Computed values

When the reaction Ru(C6H6)(tmm)* → Ru(CH2C(CH)CH2)(C6H6)* + H* on Ru(0001) precovered with 12.6 O per nm² (1.59 nm² cell, tmm: trimethylenemethane) is calculated with optB88-vdW//rev-vdW-DF2 (remark: this method puts whole depositions too far uphill; includes a transfer of charge that depends on the cell, and is probably overstated), the reaction energy with each species adsorbed separately is 0.42 eV.
When the elementary step HCOOH* + Cl* → HCOO* + HCl* on Rh(111) is calculated with r²SCAN+rVV10//rev-vdW-DF2 (remark: not checked against measurements; the slab's lower magnetic state isn't used), the reaction energy with each species adsorbed separately is 0.95 eV.
When the reaction Ru(tmm)(CO)3 → Ru(tmm)(CO)2* + CO (Ru(tmm)(CO)3 = tricarbonyl(trimethylenemethane)ruthenium) at a full inhibitor layer of benzenethiol (bound by PhSH + NH2* → C6H5S* + NH3; 3.4 per nm²) on amorphous Si₃N₄ with surface densities of 4.3 NH₂ and 4.3 NH per nm² (1.16 nm² surface unit cell) is calculated with rev-vdW-DF2//r²SCAN+rVV10 (remark: not checked against measurements; its edge-sharing tetrahedra may be unusually reactive; one patch of a glass that a learned potential made; the slab has a lower form), the ΔE_rxn (separated reactants → adsorbed products) is 2.56 eV and the E(separated products) − E(separated reactants) is 2.70 eV.
We ran ωB97M-V//r²SCAN+rVV10 on the reaction BCl3(g) → BCl2* + Cl* (dissociative adsorption) at the two atoms of one dimer (bare Ge and bare Ge) on otherwise H-terminated Si(001)-(2×1) (surface cell area 2.36 nm²) (remark: not checked against measurements) and found that its ΔE_rxn from the separated reactants to the product is -1.76 eV.
We ran PBE0-D3(BJ) on r²SCAN+rVV10 geometries on the reaction Zr-O + HF → Zr-F + H-O of one molecule with one Zr-O bond in Zr₂Al₂O₇ glass (for cleavage of one typical Zr–O bond of length 2.38 Å, Zr center bound to 7 O, departing O bound to 1 Al and 3 Zr, angles at O of 87°, 90° and 129° to the bond) (remark: the same calculation in r2SCAN+rVV10 missed its lab check on reaction energies; a learned potential made the glass; other bonds change too; the search is unsure in glasses with a metal; the molecule splits at another bond first) and found that its ΔrE relative to the infinitely separated molecule and glass, negative if exoergic is 0.05 eV.
When AlFI* dissociation to AlF* + I* on the (110) face of the γ phase of TiAl, Al-terminated is calculated with rev-vdW-DF2 (remark: this method puts whole depositions too far uphill), the reaction energy with each species adsorbed separately is 0.27 eV.
When cyclo[CH(SiH₂)CHCHCHCH](ads) → cyclo[CH(SiH)CHCHCHCH](ads) + H(ads) over Si-terminated CoSi₂ (111) is calculated with optB88-vdW//rev-vdW-DF2 (remark: not checked against measurements), the reaction energy with each species adsorbed separately is -0.46 eV.
We ran RPBE//rev-vdW-DF2 on the reaction RuF* + H* → Ru* + HF* on Ru/Si-terminated CsCl-type RuSi(110) (remark: this method puts whole depositions too far uphill) and found that its reaction energy with each species adsorbed separately is 0.82 eV.
We ran optB88-vdW//rev-vdW-DF2 on the reaction Ir(acac)2* + H* → Ir(acac)* + Hacac* on Si-terminated IrSi(011) (axes b < a < c) (Hacac: acetylacetone (enol), acac: acetylacetonate) (remark: this method puts whole depositions too far uphill) and found that its reaction energy with each species adsorbed separately is 0.10 eV.
We ran optB88-vdW//rev-vdW-DF2 on cyclo[C(CHCH₂)CCCHCH](ads) → cyclo[C(CHCH)CCCHCH](ads) + H(ads) over Si-terminated NiSi₂ (111) (remark: not checked against measurements) and found that its reaction energy with each species adsorbed separately is 0.15 eV.
We ran RPBE//r²SCAN+rVV10 on the etch step *AlH + *H → AlH2(g) (the Al is an adatom, and takes H from the terrace) on Al(111) with its terrace covered by 8.2 H per nm² (surface unit cell of 1.10 nm²) (remark: not checked against measurements) and found that its reaction energy with the adsorbed products as the final state is -0.37 eV and its reaction energy with the product kept adsorbed in its lowest-energy geometry found is -0.57 eV.
We ran optB88-vdW//rev-vdW-DF2 on the reaction CH3CCCCH3* + O* → CH3CCCCH2* + OH* on Mo(110) (remark: not checked against measurements) and found that its reaction energy with each species adsorbed separately is 1.04 eV.
When BO* + * → B* + O* on Al-terminated Al₃Ta(110), with * a surface site is calculated with RPBE//rev-vdW-DF2 (remark: not checked against measurements), the reaction energy with each species adsorbed separately is 0.94 eV.
When SiHF₃(ads) → SiF₃(ads) + H(ads) on Si-terminated PtSi(011) (axes b < a < c) is calculated with optB88-vdW//rev-vdW-DF2 (remark: not checked against measurements), the reaction energy with each species adsorbed separately is -1.13 eV.
When the reaction Si-N + NH3 → Si-NH2 + H-N of one molecule with one Si-N bond in hydrogenated amorphous silicon nitride (SiN:H) with 20% H (modelled as Si44N62H26) (at one 1.79 Å bond picked for a low transition state and for a low product, with the attacked Si bonded to 1 H and 3 N, and the leaving N to 1 H and 2 Si at angles of 109° and 136° to the bond) is calculated with rev-vdW-DF2 on r²SCAN+rVV10 geometries (remark: the same calculation in r2SCAN+rVV10 missed its lab check on reaction energies; the glass is a bond-switching model; includes a lasting rearrangement of the glass), the ΔrE relative to the infinitely separated molecule and glass, negative if exoergic is -0.75 eV.
When the reaction Al(N(CH3)2)(EtCp)* → Al(EtCp)* + N(CH3)2* on Al/Ir-terminated IrAl(110) is calculated with rev-vdW-DF2 (remark: this method puts whole depositions too far uphill), the reaction energy with each species adsorbed separately is 0.32 eV.